Compound, Space group, Case, Functional, Remark, Result
orthorhombic Ti3Ir2Si3, "Cmcm, no. 63", "Ag dopant on an Ir site, 1 in every 12 substituted", DFT-PBEsol, -, substitution energy 2.1 eV
orthorhombic YSc3In2N6, "Amm2, no. 38", "neutral vacancy on the N sublattice (next to 2 In, 3 Sc and 1 Y), 24 atoms per supercell, pure elements as reference", DFT-r2SCAN, -, formation energy 2.8 eV
trigonal Mg3Y3CuZnGa, "P3, no. 143", -, r2SCAN+D3(BJ), -, density of states within about 0.4 eV of the Fermi level 0.691 states/eV per atom
cubic Hf3Zn3N, "Fd-3m, no. 227", "Ge dopant on a Zn site (6-fold site), 1 in every 12 substituted", SevenNet-0 (machine-learned potential), -, substitution energy -0.2 eV
orthorhombic Y8ON3, "C222, no. 21", -, DFT-r2SCAN, -, volume 21 Å³/atom
orthorhombic AgAsSe, "Pnma, no. 62", -, PET-OMAD-S (machine-learned potential), -, formation energy 0.0 eV/atom
cubic MoNi3, "Pm-3n, no. 223", "neutral vacancy on the Ni sublattice, simulation box of 32 atoms", DFT-PBEsol, -, computed gap between filled and empty levels 0.000 eV
SrSiAs2, -, "thin film exposing the (110) face, thickness: approx. 10 Å, indexing: ordered cell, substitution: Bi for outermost As", HSE12, -, ionization energy 4.8 eV
BaCuAs, P213, "neutral Cu vacancy, 24-atom cell, from the pure elements", WC, doubtful: it includes the strain energy of another functional's geometry, formation energy 0.6 eV
monoclinic MgPbSe2, "C2/m, no. 12", "(100)-oriented surface, d_slab = 4.0 Å", DFT-HSE06, -, surface energy 0.3 J/m2
tetragonal IrPd2Zn5, "I4/mmm, no. 139", -, r2SCAN+D3(BJ), -, density of states within about 0.2 eV of the Fermi level 0.247 states/eV per atom
orthorhombic TaWMo2, "Immm, no. 71", -, DFT-HSE06, doubtful: it includes the strain energy of another functional's geometry, formation energy -0.1 eV/atom
Ba2MnZn2As2O2, I4/mmm, "neutral Ba-on-Mn antisite, 36-atom cell, from the pure elements", DFT (LDA), doubtful: it includes the strain energy of another functional's geometry, formation energy -2.0 eV
tetragonal Zn2SeTe, "I-42d, no. 122", "Bi dopant on a Te site, 1 in every 8 substituted", DFT-r2SCAN, -, lattice constant a 5.868 Å; lattice constant c 11.91 Å; mean distance from the doped site to its 4 nearest neighbours 2.674 Å; change in volume per atom 0.457 %
In5As2Sb3, C2/m, "neutral Sb vacancy (site 1 of 2), 30-atom cell, from the pure elements", DFT-HSE06, doubtful: it includes the strain energy of another functional's geometry, formation energy 0.1 eV
cubic CaPtSi, "P213, no. 198", "(001)-oriented surface, d_slab = 12.6 Å", r2SCAN+SOC, doubtful: it includes the strain energy of another functional's geometry, surface energy 1.4 J/m2